| formula | case | method | remark | result |
|---|---|---|---|---|
| Ni3S2 (10-11) (R32) grown on BaTiO3 (100) (Amm2) | - | r2SCAN+rVV10 | - | minimum interfacial distance 2.03 Å; dipole potential step across the interface 0.12 eV |
| ZrSi on a 3C-SiC (100) substrate | - | r2SCAN with HSE06 band edges | this method failed its lab check | electron injection barrier 0.33 eV; hole injection barrier 1.89 eV |
| MoO2 (101) (P4_2/mnm) grown on Ta3N5 (110) (Cmcm) | - | r2SCAN+rVV10 | - | minimum interfacial distance 1.99 Å; dipole potential step across the interface -0.68 eV |
| LaScO3 (100) (Pnma) grown on Mo (110) (Im-3m) | - | r2SCAN+rVV10 | this method missed its lab check | out-of-plane static permittivity of the film's bulk crystal 28.2; ion-clamped dielectric constant of the film's bulk crystal perpendicular to the film plane 4.65 |
| Zr3Pt on amorphous Al2O3 | - | r²SCAN | a learned potential made the glass | electrode work function (WF) after interface cleavage 3.412 eV; W_sep (unrelaxed) 3.340 J/m^2 |
| Pb (111)/litharge-structured SnO (001) | - | r2SCAN+rVV10 | this method failed a lab check: a work of adhesion's change between two substrates | ideal work of separation 0.35 J/m^2; interfacial work of adhesion (bounded above by 2γ of the metal) 0.35 J/m^2; contact angle (CA) 105 degrees |
| Pnma LaYO3(001) on C2/m BiSe2(100) | - | r2SCAN+rVV10 | - | ideal work of separation 1.09 J/m^2; minimum interfacial distance 2.14 Å; dipole potential step across the interface -1.66 eV |
| Yb on an InAs (110) substrate | - | r2SCAN with HSE06 band edges | this method failed a lab check: a barrier's change between two contacts on one III–V crystal; this method failed a lab check: a barrier's change between two nitrides or other such compounds on Si or Ge | electron injection barrier -0.64 eV; hole injection barrier 0.89 eV |
| interstitial oxygen segregated at the NiSi(101)/Si(111) interface | 1.95 x 10^14 cm^-2 | r²SCAN | another sort of site lies lower; an idealized interface; this method failed its lab check | E(impurity at interface) − E(impurity in bulk Si) -0.60 eV; energy of segregation to the interface from within NiSi -3.19 eV; solute partitioning energy from silicon into NiSi 2.59 eV; change in the conduction-band Schottky barrier with dopant segregation (doped − undoped) -0.01 eV |
| Co2MnSi (111) (Fm-3m) grown on Bi2Te3 (0001) (R-3m) | - | r2SCAN+rVV10 | this method failed a lab check: work of separation | ideal work of separation 1.97 J/m^2 |
| crystalline AgCu in contact with a-HfO2 | - | r²SCAN | a learned potential made the glass | electrode work function (WF) after interface cleavage 4.350 eV; W_sep (unrelaxed) 0.724 J/m^2 |
| Pm-3m CuAu3(111) on P21 Te2O5(10-1) | - | r2SCAN+rVV10 | this method failed a lab check: work of separation | ideal work of separation 0.89 J/m^2 |
| CuPd (110)/BN (0001) (layered boron nitride type) | - | r2SCAN+rVV10 | this method failed its lab check | ideal work of separation 0.59 J/m^2; interfacial work of adhesion (bounded above by 2γ of the metal) 0.59 J/m^2; contact angle (CA) 134 degrees |
| InP (110) (F-43m) on LiAlGe (110) (F-43m) | - | r2SCAN+rVV10 with HSE06 band edges | - | valence band offset (InP relative to LiAlGe) -1.28 eV; conduction band offset (InP relative to LiAlGe) -0.22 eV |
| Au on a CdSe (0001) substrate | - | r²SCAN | - | interface energy 0.60 J/m^2 |
| ZnGeAs2 (100) (I-42d) on ZnSe (100) (F-43m), fit 2 | - | r2SCAN+rVV10 | not checked against measurements | valence band offset (ZnGeAs2 relative to ZnSe) 1.18 eV; conduction band offset (ZnGeAs2 relative to ZnSe) 0.00 eV |
| Ta(110) on V-ended V2AlC(0001) (211 MAX structure) | - | r2SCAN+rVV10 | this method failed its lab check | ideal work of separation 5.37 J/m^2; interfacial work of adhesion (bounded above by 2γ of the metal) 5.37 J/m^2; contact angle (CA) 29 degrees |
| NiRe in contact with a-HfSiO4 | - | r²SCAN | a learned potential made the glass; this method failed a lab check: effective work function on HfO₂ | effective work function (EWF) 4.482 eV |
| CdSnAs2 (110) (I-42d) on AlInAs2 (100) (P-4m2) [zincblende (110)] | - | r2SCAN+rVV10 with dielectric-dependent hybrid r2SCAN band edges | not checked against measurements | valence band offset (CdSnAs2 relative to AlInAs2) 0.31 eV; conduction band offset (CdSnAs2 relative to AlInAs2) -1.09 eV |
| Ti (10-11)/1L MoTe2 contact | - | r2SCAN+rVV10 | - | Wad (unrelaxed) 1.794 J/m^2; vertical distance between the monolayer and the surface 2.366 Å; work function Φ of the contact 4.065 eV; sheet-induced vacuum level shift 0.237 eV |
| Pt-for-Co substitution at the CoSi2/Si0.5Ge0.5 interface, CoSi2(001) ∥ Si0.5Ge0.5(001) | 0.81 x 10^14 cm^-2 | r²SCAN | the contact is strongly strained; an idealized interface; this method failed its lab check | energy of segregation to the interface from within CoSi2 0.25 eV |
| AlSb (110) (F-43m) grown on K2Se3 (100) (Cmc2_1) | - | r2SCAN+rVV10 | - | ideal work of separation 0.71 J/m^2; minimum interfacial distance 2.45 Å; dipole potential step across the interface 0.71 eV |
| CdSnP2 (110) (I-42d) on AlInAs2 (100) (P-4m2) [zincblende (110)] | - | r2SCAN+rVV10 with HSE06 band edges | not checked against measurements | valence band offset (CdSnP2 relative to AlInAs2) -0.21 eV; conduction band offset (CdSnP2 relative to AlInAs2) -0.41 eV |
| F-43m SiGe(110) on I41/a SrZnF4(001) | - | r2SCAN+rVV10 with HSE06 band edges | - | valence band offset (SiGe relative to SrZnF4) 5.89 eV; conduction band offset (SiGe relative to SrZnF4) -0.76 eV |